compound	symmetry	method	Se p character at EF [%]
Rb2TiNbSe6	Cm, monoclinic	r2SCAN+rVV10	92
spinel CuCo2Se4	-	r2SCAN+rVV10	56
Na5Li2Mn3Se10	C2/m, monoclinic	r2SCAN	93
CoSn3Se8	P-3m1	r2SCAN+rVV10	85
Ni2Mo5Se13	P-6m2, hexagonal	r2SCAN	52
luberoite (Pt5Se4)	-	r2SCAN	40
KBaNb2Se6	P-6m2	r2SCAN+rVV10	66
KNiSe2	R-3m, rhombohedral	r2SCAN+rVV10	69